Calculated properties

Si (silicon) (Fd-3m), Co_Si at the 90° Shockley partial, Burgers vector 1/6⟨112⟩, line along ⟨110⟩, glide plane (111), core structure: glide set, with the double-period reconstruction, one defect per 15.4 Å of line by HSE06 on r2SCAN geometries (remark: the same calculation in r2SCAN missed its lab check) => segregation energy from the bulk (charge state -1) to the dislocation core (charge state 0), Fermi level at mid-gap, sign chosen so that positive means attraction 0.96 eV, dislocation binding energy of the defect with charge 0, positive if attractive 1.00 eV, dislocation binding energy of the defect with charge -1, positive if attractive 0.74 eV
a single H adatom on bare WC(0001), ending in W by RPBE (remark: not checked against measurements) => energy of adsorption from the free atom (negative for stable adsorption) -3.178 eV
(111) face of bare aluminum, ordered monolayer of the carboxylic acid C5H10O2 (R-COOH → RCOO* + ½ H2, R = butyl), surface density 4.15 molecules per nm², 2 in each cell by optB88-vdW on rev-vdW-DF2 geometries (remark: not checked against measurements; a thicker slab binds a little more weakly) => energy of reaction per attached molecule starting from the unfunctionalised substrate and the gas (negative if downhill) -2.29 eV
amorphous In-Ga-Zn oxide (In:Ga:Zn = 3:2:1), In atom (bonded to 5 O; 3.83 Å from the defect) at an O vacancy (charge 0; the missing O was bonded to 1 In, 2 Ga and 1 Zn; nearest metals In at 1.6 Å, Ga at 1.6 Å, Ga at 2.7 Å, Zn at 3.1 Å and Ga at 3.2 Å) by HSE06 on r2SCAN geometries (remark: such values missed their lab check, which had only other elements; a learned potential made the glass; the structure isn't a minimum in HSE06) => C_Q(¹¹⁵In) -237 MHz
wurtzite gallium nitride (P6_3mc), V_{N}–Mn_{Ga} center, charge 0, spin 5/2, about Cs symmetry, nucleus: Mn with 3 N at 2.06 Å, part of the defect and with the most spin by HSE06 (remark: transition-metal guests' couplings missed their lab check; the orbital term is left out, and may be large) => isotropic hyperfine constant a of ⁵⁵Mn -84.0 MHz, axial hyperfine constant b(⁵⁵Mn) (A∥ = A_iso + 2b) -4.67 MHz
second intermediate that forms as water, with the help of H3PO4, splits the Si–N bond of the silicon nitride model cluster SiF3-NHSi(OH)3 in aqueous solution, 3 further explicit waters, etchant at 1 mol/L, associative path; at this point: adduct by ωB97M-V/SMD//B3LYP-D4 => Si–N(leaving group) Wiberg bond index 0.48, intrinsic atomic orbital (IAO) charge on the Si center 2.02 e, charge of the departing N atom in the intrinsic atomic orbital basis -0.98 e, Wiberg bond order (WBO) of the new silicon–oxygen bond 0.64
monoclinic HfO2 (P21/c), Ta on Hf's site next to interstitial N, charge 0, on the O site with 3 Hf at 2.04 to 2.14 Å, atom: Ta with 7 O at 1.99 to 2.30 Å and 1 N at 2.04 Å, part of the defect by r2SCAN ΔSCF (remark: such values missed their lab check, which had only other elements; the frozen core may make Ta's shifts 10 to 20% too large) => Ta 4f core-level binding energy shift relative to substitutional Ta on the Hf site in charge state +1 -0.75 eV, initial-state contribution to the Ta 4f core-level shift relative to substitutional Ta on the Hf site in charge state +1 -0.65 eV, core-hole screening contribution to the Ta 4f binding-energy shift with respect to substitutional Ta_Hf with charge +1 -0.10 eV
bond scission of adsorbed C2H5 that gives CH3CH* and H* on iridium (100) by rev-vdW-DF2 (remark: not checked against measurements) => reaction energy with each species adsorbed separately -0.49 eV
(101) surface of α-cristobalite SiO2 with 4.9 Q³ silanols/nm², band of the Si-O stretch of OH bonded to Hf and Si (one mode per cell) at the reacting site after the step Hf-O-H* + SiCl4 → Hf-O-SiCl3* + HCl (earlier: HfCl4 binds at O-H and loses Cl as HCl, then H2O replaces the grafted group's Cl with OH, releasing HCl (three times)), cell covering 1.6 square nanometres by rev-vdW-DF2 (remark: such values missed their lab check in r2SCAN+rVV10; the product may have lower forms) => ν̃_harm 811 cm⁻¹
the reaction Al(C2H5)2(Cp)* → Al(C2H5)2* + (Cp)* on Al/Ni-terminated NiAl(110) by harmonic transition-state theory on rev-vdW-DF2 (remark: this method missed its lab check on barriers; an adsorbate's ring lies on the surface, and has nearly left its metal; no saddle was found on the path) => log10 of the forward rate constant in s⁻¹ at 200 °C 11.9, log10 of the forward rate constant in s⁻¹ at 300 °C 12.2, log10 of the forward rate constant in s⁻¹ at 400 °C 12.5
hydroxyl-terminated alpha-Al2O3(0001) with 5.1 terminal and 5.1 bridging OH groups per square nanometer, surface O atom (bonded to 3 Al; accepting an H bond from O; 2.4 Å below the adsorbate-free surface's top heavy atom) beside intact adsorbed acetylacetone (enol), adsorbed at an areal density of 0.73/nm² by HSE06 ΔSCF on r2SCAN+rVV10 geometries (remark: a bond of the surface opens) => binding energy Eb of the oxygen 1s level with respect to the vacuum level of the surface without adsorbates (calibrated to one measured line) 536.32 eV, O 1s relative binding energy (substrate line set to zero) -0.17 eV
(2×2) reconstruction of clean GaAs(111)A, reaction Sb(CH3)3(g) → Sb(CH3)2* + CH3* (dissociative adsorption; Sb(CH3)2 goes to the Ga atom and CH3 to the As atom) at two bonded surface atoms (bare Ga and bare As), cell cross-section 1.66 nm² parallel to the surface by transition-state theory on HSE06-D3(BJ)//r2SCAN+rVV10 (remark: r2SCAN+rVV10 missed its lab check on barriers; a structure isn't fully relaxed) => log10(rate/s⁻¹) per free site from the gas at 1 Torr, 400 °C -11.5, log10(rate/s⁻¹) per free site from the gas at 1 Torr, 550 °C -9.1, log10(rate/s⁻¹) per free site from the gas at 1 Torr, 700 °C -7.4, log10 of the rate constant in s⁻¹ from the adsorbed state at 400 °C -7.2, log10 of the rate constant in s⁻¹ from the adsorbed state at 550 °C -3.5, log10 of the rate constant in s⁻¹ from the adsorbed state at 700 °C -1.0
Zn diffusion along the Σ13 (31-40)[0001] symmetric tilt grain boundary in hcp Ru by RPBE (remark: the same calculation in r2SCAN missed its lab check) => energy of substitutional Zn above the most favourable Zn configuration there 0.00 eV, relative stability of the Zn_Ru–V_Ru pair (energy above the most stable Zn state there) 1.03 eV, energy of the Zn interstitial/interstitialcy relative to the lowest-energy Zn configuration there 1.74 eV
clean wz-ZnO(10-10) surface, Al atom (in C4H10AlO; bonded to O and C, and to 2 O of the surface) of the adsorbed product of the step AlMe2(OiPr) → AlMe(OiPr)* + Me*, adsorbed at an areal density of 0.75/nm² by r2SCAN+rVV10 (remark: the product may have lower forms) => d(Al–O) 1.81 Å, d(Al–C) 1.95 Å, distance from Al to the nearest surface O atom 1.81 Å, largest Al(adsorbate)–O(surface) bond distance 1.88 Å, height above the topmost non-hydrogen atom of the adsorbate-free surface 1.3 Å
OsSi (osmium monosilicide) (Pm-3m), unsupported (111) film with a thickness of 1.78 nm, made, 21-atomic-layer slab, Si termination on both surfaces, 300 K, current ∥ [1-21] by r²SCAN (remark: not checked against measurements) => ballistic conductance divided by width (Gb/W) 10.7 G₀/nm, ballistic conductance per unit area 0.463 ×10¹⁵ S/m², ballistic conductance per area normalized to the bulk value 1.00, conductivity relative to bulk at the same constant relaxation time 0.752
Ar/1H-WSe2 (one Ar atom, pristine free-standing monolayer), physically adsorbed by HSE06-D3(BJ) on r2SCAN+rVV10 geometries => calculated gap between the highest occupied and lowest unoccupied states at Γ for a sheet supercell of 81 atoms 2.03 eV